DFT results

With rev-vdW-DF2, we obtain for C12H6N2O2S2 (P21/c) (at 2 GPa) a theoretical band gap of 0.94 eV. With HSE06, we obtain for monoclinic ordered RbTe0.75Se0.25 (Pm, no. 6) a theoretical band gap of 1.68 eV. With HSE06, we obtain for Cr2BiTe6 (P-31m) (spins alternating (0001) planes) a theoretical band gap of 0.00 eV. With HSE06+D3, we obtain for trigonal PoBiBr (P3m1, no. 156) (under uniaxial strain of +2% in the [11-20] direction) a theoretical band gap of 1.18 eV. With HISS, we obtain for tetragonal Sm4SbSe3 (I4/mmm, no. 139) (ε_biax = -2% in the (001) plane) a theoretical band gap of 0.00 eV. Calculations on orthorhombic CdCoF5 (Immm, no. 71) (in the ferromagnetic phase) with HSE06 yield a theoretical band gap of 3.40 eV. Calculations on tetragonal Ta8Ru3Cu5 (P4mm, no. 99) with HSE06 yield a theoretical band gap of 0.00 eV. Calculations on half-Heusler VCoSb (FM configuration) with r2SCAN yield a theoretical band gap of 0.00 eV.